When Ag2Pb3Se4 (R-3m) is calculated with r²SCAN+rVV10, the formation energy is -0.47 eV per atom.

We ran r²SCANh on CaCsSb (#129) and found that its calculated least direct gap is 2.70 eV, its density is 3.74 g/cm³ and its energy above competing phases is -120 meV/atom.

We ran DFT-PBE on CuF4Pb (#148) and found that its density is 5.48 g/cm³, its energy above competing phases is 42 meV/atom and its cohesive energy is 3.75 eV/atom.

When PdRb2Se6 (#84) is calculated with r²SCAN+rVV10, the formation energy is -0.61 eV per atom.